Formula, Symmetry, System, Method, Remark, Result
AlHCl* on Ir(111), -, -, optB88-vdW//rev-vdW-DF2, the same calculation in rev-vdW-DF2 missed its lab check; a bond is so stretched that an adsorbate may be little more than its pieces, formation energy (against Al(s) and HCl(g)) -3.85 eV
zinc oxide (ZnO), P6₃mc, "(10-10) IDB*, free-electron density of 2×10²⁰ /cm³", r2SCAN, not checked against measurements, fault energy 169 mJ/m²
surface reaction RuF₂* + H* → RuF* + HF* on the Al-terminated RuAl(100) surface, -, -, RPBE//rev-vdW-DF2, "only an estimate, as no saddle converged", activation barrier from the separately adsorbed reactants 1.45 eV
ordered Ge₀.₂₅Si₀.₇₅, P-4m2, "La(Ge) center, alloy with ordered site occupancies", HSE06, less sure for a partly filled d or f shell; this method missed its lab check, transition level above valence band (+1/-1) 0.43 eV; transition level below conduction band (+1/-1) 0.50 eV